First-principles data

Crystal, System, Method, Remark, Result
Ti(N(CH₃)₂)4/Al(CH₃)₂Cl/H₂ thermal ALD of Al₃Ti on Al-terminated Al₃Ti(110), "doses: 10 Pa for 2 s then 100 Pa for 10 s then 100 Pa for 10 s, with 5 s purges", a mean-field microkinetic model on optB88-vdW//rev-vdW-DF2 (worse than guessing on published processes), "this model missed its lab check; the model has no sink for the precursor's carbon, so any that stays limits growth; saturation is unsure, as dense layers rebuild the surface; no growth of Al3Ti, with solid TiC favoured; that may be false, as this functional puts deposition too far uphill; the co-reactant alone keeps depositing its own metal", net Al atom uptake per ALD cycle at 300 °C 0.00 atoms/nm²; net Ti atom uptake per ALD cycle at 300 °C 0.00 atoms/nm²
"thermal ALD of RuAl on Al-terminated RuAl(100) from [RuCl2(CO)3]2, then AlH3(N(CH3)3)", "doses: 10 Pa for 2 s then 100 Pa for 10 s, with 5 s purges", a mean-field microkinetic model on r2SCAN+rVV10//rev-vdW-DF2 (worse than guessing on published processes), "this model missed its lab check; growth from the precursor alone may be false; the model has no sink for the precursor's carbon, so any that stays limits growth; some by-products' volatility is assumed; the cycles deposit an excess of the co-reactant's metal, with solid Al2O3 favoured; the co-reactant alone keeps depositing its own metal", net Al atom uptake per ALD cycle at 300 °C 13 atoms/nm²; net Ru atom uptake per ALD cycle at 300 °C 0.00 atoms/nm²; net Al atom uptake per ALD cycle at 400 °C 1500 atoms/nm²; net Ru atom uptake per ALD cycle at 400 °C 0.00 atoms/nm²
"thermal ALD of RhAl on Al/Rh-terminated RhAl(110) from RhCl3, then AlH(CH3)2", "doses: 10 Pa for 2 s then 100 Pa for 10 s, with 5 s purges", a mean-field microkinetic model on RPBE//rev-vdW-DF2 (worse than guessing on published processes), "this model missed its lab check; growth from the precursor alone may be false; saturation is unsure, as dense layers rebuild the surface; self-limited growth, off the film's composition", net Al atom uptake per ALD cycle at 100 °C 0.00 atoms/nm²; net Rh atom uptake per ALD cycle at 100 °C 6.6 atoms/nm²
"thermal ALD of TiAl on Al-terminated γ-TiAl(110) from Ti(CH3)Cl3, then Al(CH3)2Cl, then H2", "doses: 10 Pa for 2 s then 100 Pa for 10 s then 100 Pa for 10 s, with 5 s purges", a mean-field microkinetic model on r2SCAN+rVV10//rev-vdW-DF2 (worse than guessing on published processes), "this model missed its lab check; growth from the precursor alone may be false; the model has no sink for the precursor's carbon, so any that stays limits growth; saturation is unsure, as dense layers rebuild the surface; the slab's lower magnetic state isn't used; no growth of TiAl, with solid TiC favoured; that may be false, as this functional puts deposition too far uphill; the precursor alone deposits more if its residues can form a compound; not yet steady; the outcome rests on a by-product's vapour pressure, which is very unsure", net Al atom uptake per ALD cycle at 200 °C 0.013 atoms/nm²; net Ti atom uptake per ALD cycle at 200 °C 0.011 atoms/nm²
"thermal ALD of Al3Ta on Al-terminated Al3Ta(110) from Ta((CH3)3CN)(N(CH3)2)3, then Al(CH3)2Cl, then H2", "doses: 10 Pa for 2 s then 100 Pa for 10 s then 100 Pa for 10 s, with 5 s purges", a mean-field microkinetic model on rev-vdW-DF2 (worse than guessing on published processes), "this model missed its lab check; growth from the precursor alone may be false; the model has no sink for the precursor's carbon, so any that stays limits growth; no growth of Al3Ta, with solid C favoured; that may be false, as this functional puts deposition too far uphill", net Al atom uptake per ALD cycle at 400 °C 0.00 atoms/nm²; net Ta atom uptake per ALD cycle at 400 °C 0.00 atoms/nm²
"thermal ALD of CoAl on Al/Co-terminated CoAl(110) from CoCl2, then Al(C2H5)3", "doses: 10 Pa for 2 s then 100 Pa for 10 s, with 5 s purges", a mean-field microkinetic model on RPBE//rev-vdW-DF2 (worse than guessing on published processes), "this model missed its lab check; growth from the precursor alone may be false; no growth of CoAl; that may be false, as this functional puts deposition too far uphill; may be a numerical spike", net Al atom uptake per ALD cycle at 100 °C 0.00 atoms/nm²; net Co atom uptake per ALD cycle at 100 °C 0.076 atoms/nm²
"thermal ALD of CuAl2 on Al-terminated θ-CuAl2(001) from [Cu(iPr-amd)]2, then AlCl3, then H2", "doses: 10 Pa for 2 s then 100 Pa for 10 s then 100 Pa for 10 s, with 5 s purges, iPr-amd: N,N'-diisopropylacetamidinate", a mean-field microkinetic model on rev-vdW-DF2 (worse than guessing on published processes), "this model missed its lab check; the precursor already loosens a ligand as it lands; the model has no sink for the precursor's carbon, so any that stays limits growth; saturation is unsure, as dense layers rebuild the surface; no growth of CuAl2, with solid AlN favoured; that may be false, as this functional puts deposition too far uphill; not yet steady", net Al atom uptake per ALD cycle at 300 °C -0.015 atoms/nm²; net Cu atom uptake per ALD cycle at 300 °C 0.00 atoms/nm²
"thermal Al₃Sc ALD (starting surface: Al/Sc-terminated Al₃Sc(111), dose order: Sc(acac)3, AlI₃, H₂)", "doses: 10 Pa for 2 s then 100 Pa for 10 s then 100 Pa for 10 s, with 5 s purges, acac: acetylacetonate", a mean-field microkinetic model on r2SCAN+rVV10//rev-vdW-DF2 (worse than guessing on published processes), "this model missed its lab check; the model has no sink for the precursor's carbon, so any that stays limits growth; no growth of Al3Sc, with solid Sc2O3 favoured; that may be false, as this functional puts deposition too far uphill", net Al atom uptake per ALD cycle at 100 °C 0.00 atoms/nm²; net Sc atom uptake per ALD cycle at 100 °C 0.00 atoms/nm²
"thermal ABC-type ALD of IrAl (A = IrH(PF₃)₄, B = AlCl₃, C = H₂) on Al/Ir-terminated IrAl(110)", "doses: 10 Pa for 2 s then 100 Pa for 10 s then 100 Pa for 10 s, with 5 s purges", a mean-field microkinetic model on optB88-vdW//rev-vdW-DF2 (worse than guessing on published processes), "this model missed its lab check; growth from the precursor alone may be false; no growth of IrAl; that may be false, as this functional puts deposition too far uphill", net Al atom uptake per ALD cycle at 300 °C 0.00 atoms/nm²; net Ir atom uptake per ALD cycle at 300 °C 0.00 atoms/nm²; net Al atom uptake per ALD cycle at 400 °C 0.00 atoms/nm²; net Ir atom uptake per ALD cycle at 400 °C 0.00 atoms/nm²
"thermal ALD of NiAl on Al/Ni-terminated NiAl(110) from Ni(iPr-dad)2, then Al(CH3)3", "doses: 10 Pa for 2 s then 100 Pa for 10 s, with 5 s purges, iPr-dad: 1,4-diisopropyl-1,4-diazabutadiene", a mean-field microkinetic model on optB88-vdW//rev-vdW-DF2 (worse than guessing on published processes), "this model missed its lab check; the model has no sink for the precursor's carbon, so any that stays limits growth; no growth of NiAl, with solid C favoured; that may be false, as this functional puts deposition too far uphill", net Al atom uptake per ALD cycle at 100 °C 0.00 atoms/nm²; net Ni atom uptake per ALD cycle at 100 °C 0.00 atoms/nm²